Compound & Space group & Method & Remark & Total Fermi surface area, summed over both spins [Å⁻²] & Average carrier speed at the Fermi level [×10⁵ m/s] & g(E_F), electronic density of states per atom at the Fermi level [states/(eV atom)] \\
\hline
LaPt & Cmcm & DFT-HSE06 & not checked against measurements & 26.2 & 7.36 & 0.590 \\